First-principles data

Zr3NbAl2C2 (P3m1, no. 156), -1% biaxial strain in the (0001) plane / MS2 / near-Fermi-level density of states (DOS, window half-width ≈ 0.2 eV): 0.346 states/eV per atom
MgMoN2 (P63/mmc) / DD-RSH-CAM / onset of the high-absorption region (α ≥ 10/μm): 2.898 eV / reflectivity R(λ = 589 nm): 31.13 % / refractive index n (λ = 589 nm): 3.524 / Im(ñ) at 589 nm: 0.000 / refractive index n (λ = 193 nm): 3.097 / Im(ñ) at 193 nm: 1.859
CsBH2F2 (P1, no. 1) / LDA / total energy with respect to the Imm2-ordered phase: -20.94 meV per atom
Ta3Ag (Pm-3n, no. 223) / WC / near-Fermi-level density of states (DOS, window half-width ≈ 0.2 eV): 1.498 states/eV per atom
PtCo2Ni2Si10 (R3m, no. 160) / r2SCAN / cell volume per atom: 13.3 Å³/atom
Ta6GaSi (P-6m2, no. 187) / TM / calculated energy gap: 0.00 eV
ZrAuSn (Pnma, no. 62) / r2SCAN / cell parameter a: 6.747 Å / unit cell dimension b: 4.525 Å / unit-cell edge length c: 8.154 Å / D_calc: 10.86 g cm⁻³ / average nearest-neighbor distance: 2.807 Å / closest interatomic contact involving gold: 2.694 Å
Zr2CoNiSi2 (R-3m, no. 166) / PBEsol+DMFT / largest screened d-shell local moment in the paramagnetic phase: 0.055 μB / max. d-shell μ_inst: 1.331 μB / quasiparticle mass renormalisation: 1.065
Ti2W2CoPt3Si8 (C2/m, no. 12), at 8 GPa / PBEsol / cell volume per atom: 13.5 Å³/atom
Cu3Pb3Se5Te (P3m1, no. 156) / r2SCAN / near-Fermi-level density of states (DOS, window half-width ≈ 0.4 eV): 0.567 states/eV per atom
SrAg4Zn (P-6m2, no. 187), +1% biaxial strain in the (0001) plane / LDA / cell volume per atom: 19.8 Å³/atom
Nb2Cu (P63/mmc, no. 194), at 5 GPa / LDA / cell volume per atom: 15.1 Å³/atom
InNbS3 (P21/m, no. 11), +0.5% biaxial strain in the (100) plane / rev-vdW-DF2 / near-Fermi-level density of states (DOS, window half-width ≈ 0.2 eV): 0.204 states/eV per atom / energy difference ΔE with respect to the unstrained lattice: 0.283 meV per atom / average in-plane stress (σ_xx + σ_yy)/2 (tensile > 0): 0.581 GPa
WTa2Mo2C5 (R3m) / r2SCAN / calculated energy gap: 0.00 eV
Pd2NiSn (P4/mmm, no. 123) / TM / average v_F: 1.779 10⁵ m/s
UAs (P63/mmc), started as NiAs type / LDA / magnetic moment per atom: 1.14 Bohr magnetons per atom